When NaSrLaF6 [P3] is calculated with r²SCAN, the formation energy from the elements is -4.09 eV/atom.

When Ru2Si (001) [Pnma] is calculated with r²SCAN, the surface energy σ is 2.47 J/m^2.

When CaNd4S5F4 [P4/nmm] is calculated with r²SCAN (remark: 4f levels left out), the theoretical electronic band gap is 1.52 eV.

When Si: silicon with 3 B added and 4 Si removed, in charge state −1, structure e8cfba is calculated with PBEsol, the E_rel (start = 0) is 0.12 eV.

We ran HSE on Li2ThTe3 [C2/m] and found that its theoretical electronic band gap is 1.85 eV.

We ran the learned potential PET-MAD (on structures that it relaxed and DFT didn't) on LaIn3 [Pm-3m] (ion: H, by: interstitial) and found that its MLIP-predicted Em(H_i) is 0.33 eV and its MLFF-predicted migration energy Em for 3D diffusion of H_i is 0.33 eV.

We ran learned potential, on a structure that it relaxed and DFT didn't on the (112) surface of TaGa3 [I4/mmm] and found that its ΔE_ads of H* (MLFF energy, MLFF-optimised geometry) is -0.37 eV, its ΔE_ads of O* (MLFF energy, MLFF-optimised geometry) is -0.56 eV and its adsorption energy of H relative to that of O from a machine-learned potential (structures relaxed with the same potential) is 0.20 eV.

We ran r²SCAN on MgNi2Ge [Fm-3m] and found that its magnetic moment is 0.00 μ_B/atom.

When barium monosilicide (101) [Pnma] is calculated with r²SCAN, the r2SCAN NH3(g) dissociative chemisorption barrier is 0.00 eV, the Ea(NH3* dissociation, r2SCAN) is 0.56 eV, the r2SCAN transition-state energy for NH3 dissociation is -0.25 eV, the non-dissociative NH3 adsorption energy with the r2SCAN functional is -0.81 eV and the NH3 dissociated-state energy with the fragments next to each other (r2SCAN meta-GGA) is -1.61 eV.

When Si in Al43Ga5N48 at +1.5% strain is calculated with HSE (32% exact exchange), the mixing energy with respect to the strain-free binaries is 6 meV per cation.

When Nd3Tm4Mg13 [P4mm] is calculated with r²SCAN, the atomic volume is 25.9 Å3/atom.

We ran r²SCAN on Ca2Si3 [Cmcm] and found that its ρ is 2.53 g/cm³, its E_compound − E_competing phases is 17 meV/atom, its cohesive energy is 4.12 eV/atom and its DOS(EF) is 0.29 per eV per atom.

We ran r²SCAN on Ti16N15 [P4/mmm] and found that its ρ is 5.35 g/cm³, its E_compound − E_competing phases is 6 meV/atom, its cohesive energy is 6.64 eV/atom and its DOS(EF) is 0.43 per eV per atom.

We ran DD-r2SCANH with spin-orbit coupling on LiYTiO4 [Pnma] and found that its energy by which the lowest direct gap exceeds the band gap with the DD-r2SCANH functional is 0.08 eV.

When ZrCuSn [Pnma] is calculated with r²SCAN, the ρ is 8.13 g/cm³, the E_compound − E_competing phases is -28 meV/atom, the cohesive energy is 4.71 eV/atom and the DOS(EF) is 0.39 per eV per atom.

We ran r²SCAN on SrAuSi (110) [I-4m2] and found that its surface energy σ is 0.78 J/m^2.

We ran r²SCAN on Gd7Y3Pd6 [P-62m] and found that its magnetic moment is 0.00 μ_B/atom.

When Lu2Hf (40-1) [C2/m] is calculated with r²SCAN, the surface energy σ is 1.32 J/m^2.

When cobalt diphosphide [Pnnm] is calculated with r²SCAN, the ρ is 5.16 g/cm³, the E_compound − E_competing phases is 36 meV/atom, the cohesive energy is 4.32 eV/atom and the DOS(EF) is 0.28 per eV per atom. As measured, CoP2 (monoclinic, P21/c) has a density of 5.08 g/cm³ (300 K).

When AcIr3B [Pm-3m] is calculated with r2SCAN+rVV10, the ρ is 16.58 g/cm³, the cohesive energy is 6.95 eV/atom and the DOS(EF) is 0.57 per eV per atom.

When CsMo2As2 [I4/mmm] is calculated with r2SCAN+rVV10, the magnetic moment is 0.00 μ_B/atom.

When TON-SiO2 (4 –CF2– linkers) is calculated with PBE perturbation theory for the electronic part and Born charges, with r2SCAN-D4 force constants, the static permittivity is 3.66.

When GaN grown at 1150 °C (anion share 1) with Zn at a doping level of 10^17 cm⁻³ is calculated with r2SCAN, the electron chemical potential at 300 K is 0.225 eV.

We ran r²SCAN on Nd2RhSn6 [I4mm] and found that its formation energy from the elements is -0.56 eV/atom.

We ran vdW-DF3-opt2 on SnGeO2 [Pc] and found that its theoretical minimum direct band gap is 2.04 eV.

We ran r²SCAN on potassium aluminium tetrafluoride [P4/mbm] and found that its ρ is 3.03 g/cm³, its E_compound − E_competing phases is -11 meV/atom and its cohesive energy is 4.96 eV/atom.

We ran PBE against the same structure on zinc blende mercury(II) selenide (compare: structure) and found that its PBE energy relative to the lower-energy structure reported in the trial is -25 meV/atom.

We ran r²SCAN on HfSnO4 [Cmmm] and found that its optical permittivity ε_opt is 4.18, its lowest optical phonon frequency at Γ is 121 cm^-1 and its highest zone-centre vibrational frequency including the LO shift is 778 cm^-1.

When CdPbAs4P10 [Pnma] is calculated with r²SCAN, the magnetic moment is 0.00 μ_B/atom.

When L10 PtCd (100) is calculated with GGA-PBE, the E_vac − EF is 4.27 eV.

We ran r2SCAN+D4 on ZnSbO2Cl [P4mm] and found that its formation energy from the elements is -1.48 eV/atom.

We ran RPBE on DyNi2Sb2 (101) [P4/nmm] and found that its DFT-RPBE adsorption energy E_ads of C is 2.61 eV.